{"formula": "Sr4CoSbO8", "sg": "Cmmm", "xc": "r2SCAN+U and HSE06", "frequency ω of the strongest infrared-active mode [cm-1]": 359, "integrated intensity of the strongest infrared absorption band [km/mol]": 2255, "total integrated IR intensity [km/mol]": 10523, "highest LO frequency of the IR-active modes [cm-1]": 747}
{"formula": "silver jarosite (AgFe3(SO4)2(OH)6)", "xc": "r2SCAN+U and HSE06", "frequency ω of the strongest infrared-active mode [cm-1]": 3525, "integrated intensity of the strongest infrared absorption band [km/mol]": 4970, "total integrated IR intensity [km/mol]": 22784, "highest LO frequency of the IR-active modes [cm-1]": 3588}
{"formula": "MnCr(PO4)2", "sg": "P21/m", "xc": "r2SCAN+U and HSE06", "frequency ω of the strongest infrared-active mode [cm-1]": 1090, "integrated intensity of the strongest infrared absorption band [km/mol]": 2230, "total integrated IR intensity [km/mol]": 11099, "highest LO frequency of the IR-active modes [cm-1]": 1239}
{"formula": "Cs3Na2SnP3", "sg": "Cmce, no. 64", "xc": "r2SCAN+rVV10 and r2SCAN", "frequency ω of the strongest infrared-active mode [cm-1]": 213, "integrated intensity of the strongest infrared absorption band [km/mol]": 629, "total integrated IR intensity [km/mol]": 2421, "highest LO frequency of the IR-active modes [cm-1]": 313}
{"formula": "InRhF6", "sg": "R-3, no. 148", "xc": "DFT-r2SCAN", "frequency ω of the strongest infrared-active mode [cm-1]": 529, "integrated intensity of the strongest infrared absorption band [km/mol]": 1076, "total integrated IR intensity [km/mol]": 2138, "highest LO frequency of the IR-active modes [cm-1]": 624}
{"formula": "Bi2AsS2", "sg": "C2/m", "xc": "r2SCAN+rVV10 and r2SCAN", "frequency ω of the strongest infrared-active mode [cm-1]": 109, "integrated intensity of the strongest infrared absorption band [km/mol]": 1052, "total integrated IR intensity [km/mol]": 2927, "highest LO frequency of the IR-active modes [cm-1]": 302}
{"formula": "KCl", "expt.": "zone-centre LO phonon = 212 cm⁻¹ (derived from TO frequency and measured dielectric constants, Lyddane-Sachs-Teller relation)", "xc": "r2SCAN+rVV10 and r2SCAN", "frequency ω of the strongest infrared-active mode [cm-1]": 155, "integrated intensity of the strongest infrared absorption band [km/mol]": 192, "total integrated IR intensity [km/mol]": 192, "highest LO frequency of the IR-active modes [cm-1]": 218}
{"formula": "BaZr2O5", "sg": "C2/m, no. 12", "xc": "DFT-r2SCAN", "frequency ω of the strongest infrared-active mode [cm-1]": 216, "integrated intensity of the strongest infrared absorption band [km/mol]": 1097, "total integrated IR intensity [km/mol]": 9455, "highest LO frequency of the IR-active modes [cm-1]": 803}